Computed values

- tetragonal TaCo4Ge6 (I-42m): PBEsol+DMFT largest long-lived d-shell local moment in the paramagnetic state 0.108 μ_B, largest instantaneous d-shell magnetic moment 1.345 μ_B, mass enhancement m*/m 1.183
- trigonal KLaFeCl6 (P312), fixed KYFeCl6 cell: PBEsol+DMFT largest long-lived d-shell local moment in the paramagnetic state 3.866 μ_B, largest instantaneous d-shell magnetic moment 3.885 μ_B
- monoclinic TaNbVWTe8 (Cm), (100) in-plane biaxial strain of +4.5%: PBEsol+DMFT largest long-lived d-shell local moment in the paramagnetic state 1.350 μ_B, largest instantaneous d-shell magnetic moment 2.247 μ_B, mass enhancement m*/m 1.768
- tetragonal NiPtAl2 (P4/mmm): PBEsol+DMFT largest long-lived d-shell local moment in the paramagnetic state 0.069 μ_B, largest instantaneous d-shell magnetic moment 0.947 μ_B, mass enhancement m*/m 1.129